Simulation summary

At the r2SCAN level, Ca2AlVO6 (C2/m) shows an electron DOS mass mde of 3.5 m_e, a conduction band effective density of states Nc at 300 K of 1.6e+20 cm⁻³, an energy separation to the next conduction band of 0.04 eV, a mh of 1.6 m_e, a mdh* of 4.1 m_e and a valence band effective density of states Nv at 300 K of 2.1e+20 cm⁻³.
According to r2SCAN, Rb3LiZn2F8 (P-3m1) has an electron DOS mass mde of 0.60 m_e, a conduction band effective density of states Nc at 300 K of 1.2e+19 cm⁻³, an energy separation to the next conduction band of 1.96 eV, a mh of 9.0 m_e, a mdh* of 23 m_e and a valence band effective density of states Nv at 300 K of 2.8e+21 cm⁻³.
According to r2SCAN, LiVFeSi (F-43m) has an electron DOS mass mde of 1.3 m_e, a conduction band effective density of states Nc at 300 K of 3.5e+19 cm⁻³, an energy separation to the next conduction band of 0.83 eV, a mh of 0.99 m_e, a mdh* of 4.1 m_e and a valence band effective density of states Nv at 300 K of 2.1e+20 cm⁻³.
According to r2SCAN, K2PbIn2O6 (C2/m) has an electron DOS mass mde of 0.41 m_e, a conduction band effective density of states Nc at 300 K of 6.5e+18 cm⁻³, an energy separation to the next conduction band of 3.37 eV, a mh of 4.1 m_e, a mdh* of 9.8 m_e and a valence band effective density of states Nv at 300 K of 7.7e+20 cm⁻³.
According to r2SCAN+rVV10, Na3LaY2Te6 (C2/m) has an electron DOS mass mde of 1.3 m_e, a conduction band effective density of states Nc at 300 K of 3.7e+19 cm⁻³, an energy separation to the next conduction band of 0.23 eV, a mh of 0.69 m_e, a mdh* of 1.2 m_e and a valence band effective density of states Nv at 300 K of 3.4e+19 cm⁻³.
According to r2SCAN+U, MgMn4O8 (R-3m) has an electron DOS mass mde of 2.8 m_e, a conduction band effective density of states Nc at 300 K of 1.2e+20 cm⁻³, a gap to the next-higher conduction band in the same spin channel of 0.01 eV, an energy separation to the opposite-spin conduction band minimum of 0.52 eV, a mh of 2.7 m_e and a mdh* of 4.7 m_e.
According to r2SCAN, Ca3WO6 (P21/c) has an electron DOS mass mde of 1.4 m_e, a conduction band effective density of states Nc at 300 K of 4.1e+19 cm⁻³, an energy separation to the next conduction band of 0.00 eV, a mh of 5.7 m_e, a mdh* of 9.2 m_e and a valence band effective density of states Nv at 300 K of 7e+20 cm⁻³.
According to r2SCAN+rVV10, BaSeS2 (C2/c) has an electron DOS mass mde of 0.50 m_e, a conduction band effective density of states Nc at 300 K of 9e+18 cm⁻³, an energy separation to the next conduction band of 1.25 eV, a mh of 0.95 m_e, a mdh* of 1.5 m_e and a valence band effective density of states Nv at 300 K of 4.8e+19 cm⁻³.
According to r2SCAN+rVV10, Cs3Ca2Br7 (I4/mmm) has an electron DOS mass mde of 0.39 m_e, a conduction band effective density of states Nc at 300 K of 6.2e+18 cm⁻³, an energy separation to the next conduction band of 0.11 eV, a mh of 4.8 m_e, a mdh* of 7.2 m_e and a valence band effective density of states Nv at 300 K of 4.8e+20 cm⁻³.
According to r2SCAN+rVV10, C18H10Cl8CuF4N2S2 (P-1) has an electron DOS mass mde of 7.2 m_e, a conduction band effective density of states Nc at 300 K of 4.9e+20 cm⁻³, a gap to the next-higher conduction band in the same spin channel of 1.22 eV, an energy separation to the opposite-spin conduction band minimum of 1.27 eV, a mh of 12 m_e and a mdh* of 4.5 m_e.
At the r2SCAN+rVV10 level, TlInCl4 (I41/amd) shows an electron DOS mass mde of 3.3 m_e, a conduction band effective density of states Nc at 300 K of 1.5e+20 cm⁻³, an energy separation to the next conduction band of 0.00 eV, a mh of 1.7 m_e, a mdh* of 4.2 m_e and a valence band effective density of states Nv at 300 K of 2.2e+20 cm⁻³.
According to r2SCAN+rVV10, Pb3SnBr6Cl2 (C2/m) has an electron DOS mass mde of 0.49 m_e, a conduction band effective density of states Nc at 300 K of 8.6e+18 cm⁻³, an energy separation to the next conduction band of 0.12 eV, a mh of 1.2 m_e, a mdh* of 1.3 m_e and a valence band effective density of states Nv at 300 K of 3.8e+19 cm⁻³.
At the r2SCAN+rVV10 level, Na3Mg2UTe6 (C2/m) shows an electron DOS mass mde of 6.6 m_e, a conduction band effective density of states Nc at 300 K of 4.2e+20 cm⁻³, a gap to the next-higher conduction band in the same spin channel of 0.00 eV, a mh of 0.95 m_e, a mdh* of 2.0 m_e and a valence band effective density of states Nv at 300 K of 7.3e+19 cm⁻³.
According to r2SCAN, AuAsO4 (I-4) has an electron DOS mass mde of 7.7 m_e, a conduction band effective density of states Nc at 300 K of 5.4e+20 cm⁻³, an energy separation to the next conduction band of 1.07 eV, a mh of 6.3 m_e, a mdh* of 16 m_e and a valence band effective density of states Nv at 300 K of 1.6e+21 cm⁻³.
According to r2SCAN+U, SrFe3(CO3)4 (R3) has an electron DOS mass mde of 8.0 m_e, a conduction band effective density of states Nc at 300 K of 5.7e+20 cm⁻³, a gap to the next-higher conduction band in the same spin channel of 0.03 eV, a mdh* of 26 m_e, a valence band effective density of states Nv at 300 K of 3.4e+21 cm⁻³ and a separation of the two highest valence bands in the VBM spin channel of 0.01 eV.
According to r2SCAN+rVV10, CsKCd2P2 (P-3m1) has an electron DOS mass mde of 0.12 m_e, a conduction band effective density of states Nc at 300 K of 1e+18 cm⁻³, an energy separation to the next conduction band of 0.52 eV, a mh of 0.41 m_e, a mdh* of 1.1 m_e and a valence band effective density of states Nv at 300 K of 2.8e+19 cm⁻³.